Calculated properties

Calculations on the (11-20) surface of RbZnP (P63/mmc) (8.1 Å film) with HSE06 hybrid DFT yield a surface energy γ of 0.41 J/m².
With r2SCAN meta-GGA, we obtain for the (001) surface of CdSn4Se5 (I4/mmm) (14.7 Å film) a mean NN distance of 2.870 Å, an extent of the slab's atomic coordinates along the surface normal of 11.67 Å and a closest atom–atom distance of 2.840 Å.
Calculations on a S substitutional on O in Sr2ZrMnO6 (Fm-3m) (substitution level 1/24) with PBEsol+DMFT (remark: not the ground state) yield a maximum long-time d-shell magnetic moment in the paramagnetic phase of 2.959 μB and a maximum instantaneous local moment of a d shell of 3.158 μB.
Calculations on the (100) face of ordered In0.2Al0.8As0.6Sb0.4 (C2) (4.7 Å slab) with MVS yield a valence band maximum below the vacuum level of 5.13 eV.
Calculations on Mg2YNi (Cmcm) with TM (remark: doubtful: it includes the strain energy of another functional's geometry) yield a ΔHf of -0.18 eV/atom.
With HSE06 hybrid DFT, we obtain for the (001) face of Sn3Se4 (C2/m) (12.4 Å slab) a theoretical direct band gap of 0.393 eV.
With GGA-PBEsol, we obtain for the (001) face of AgAuTe (C2/m) (5.6 Å slab) a density of states within about 0.2 eV of the Fermi energy of 0.230 states/eV per atom.
With r2SCAN meta-GGA, we obtain for the (11-20) surface of MnFe2Co (P-6m2) (6.1 Å film) a magnetic moment of 2.93 μB per atom.
With r2SCAN meta-GGA, we obtain for Sn substituting for In (3-fold site) in IrIn3 (Cmcm) (1 in 18) a density of states within about 0.4 eV of the Fermi energy of 0.366 states/eV per atom.
With r2SCAN meta-GGA, we obtain for the (100) face of LaZrSi (P4/nmm) (10.6 Å slab) an electron work function of 3.18 eV.
With HSE06 hybrid DFT, we obtain for the (11-20) surface of SrHOI (P63mc) (6.3 Å film) an EA of 1.74 eV.
Calculations on neutral Nb on the Hf site (site 4 of 4) in Hf4NbCN4 (Cm) (30-atom supercell) with MS-PBEl yield a density of states within about 0.4 eV of the Fermi energy of 0.298 states/eV per atom.
With r2SCAN+rVV10, we obtain for a Fe substitutional on Al (5-fold site) in andalusite (Al2SiO5) (substitution level 1/16) a theoretical width of the largest electronic gap close to EF of 2.039 eV and a theoretical electronic gap between occupied and empty levels of 2.039 eV. Experimentally, undoped Al2SiO5 (andalusite, Pnnm) has a band gap of 9.2 eV (300 K, normal-incidence specular reflectance).
With SOGGA, we obtain for C substituting for N (next to 4 Sc and 2 Y) in Y2Sc3InN6 (P2/m) (1 in 12) (remark: doubtful: it includes the strain energy of another functional's geometry) an energy of substitution of 4.06 eV.
Calculations on Pd substituting for Ir in ZrIr2Zn (Fm-3m) (1 in 16) with mBEEF yield a density of states within about 0.4 eV of the Fermi energy of 0.305 states/eV per atom.
Calculations on the (100) surface of RbK2OsO4 (I-4m2) (6.3 Å film) with WC (remark: doubtful: it includes the strain energy of another functional's geometry) yield a surface energy γ of 0.45 J/m².
With GGA-PBEsol, we obtain for Nb substituting for Ge in Mg2GeO4 (Imma) (1 in 4) (remark: doubtful: the cell isn't fully relaxed) a total spin magnetic moment of the cell of 0.333 μB and a largest atomic spin magnetic moment of 0.181 μB.
Calculations on a neutral Ca-on-Pu antisite in CaPuO4 (R-3m) (24-atom cell, from the pure elements) with OFR2 (remark: doubtful: it includes the strain energy of another functional's geometry) yield a defect formation energy of 6.64 eV.
With HSE06 hybrid DFT, we obtain for stannite Cu2HgSiTe4 a theoretical width of the largest electronic gap close to EF of 0.822 eV and a theoretical electronic gap between occupied and empty levels of 0.822 eV.
Calculations on an Au substitutional on Mg in ordered Mg0.25Zn0.75S (I-42m) (substitution level 1/4) with HSE06 hybrid DFT (remark: doubtful) yield a total spin magnetic moment of the cell of 1 μB.
With GGA-PBEsol, we obtain for Sc4SbTe3 (Pmm2) a theoretical bandgap energy of 0.00 eV.
With rev-vdW-DF2, we obtain for the (110) face of HfZrAg (I4mm) (4.5 Å slab) (remark: doubtful: it includes the strain energy of another functional's geometry) a surface energy γ of 1.88 J/m².
With HSE06 hybrid DFT, we obtain for the (100) face of LaPtGa3 (I4mm) (6.5 Å slab) a density of states within about 0.2 eV of the Fermi energy of 0.500 states/eV per atom.
With GGA-PBEsol, we obtain for BaSnPbTe3 (C2/m) a ΔHf of -0.78 eV/atom.
With rev-vdW-DF2, we obtain for Y2CuNi3Ge4 (P-4m2) a density of states within about 0.4 eV of the Fermi energy of 0.462 states/eV per atom.
Calculations on In10N2AsP5Sb2 (Pm) with PET-OMAD-S (machine-learned potential) yield a ΔHf of 0.01 eV/atom.
Calculations on the (110) face of MnAu2Ga (Fm-3m) (8.9 Å slab) with PET-OMat-S (machine-learned potential) yield a surface energy γ of 0.74 J/m².
With DFT-LDA, we obtain for a neutral missing Al atom (next to 12 Al, 1 Fe and 1 La) in LaFeAl11 (P-1) (relative to the pure elements, supercell of 26 atoms) (remark: doubtful: it includes the strain energy of another functional's geometry) a defect formation energy of 1.06 eV.
Calculations on a neutral missing Pb atom (site 1 of 2) in MgPb3S4 (R-3m) (32-atom supercell) with r2SCAN meta-GGA yield a theoretical width of the largest electronic gap close to EF of 0.788 eV and a theoretical electronic gap between occupied and empty levels of 0.000 eV.
Calculations on Sc4As2PSe (P4/mmm) with r2SCAN meta-GGA yield a ΔHf of -1.74 eV/atom.
Calculations on the (10-10) face of MgYAl (P63/mmc) (8.7 Å slab) with HSE06 hybrid DFT (remark: doubtful: it includes the strain energy of another functional's geometry) yield a surface energy γ of 1.51 J/m².
With DFT-LDA, we obtain for MoAl5 (R-3c) a density of states within about 0.4 eV of the Fermi energy of 0.274 states/eV per atom.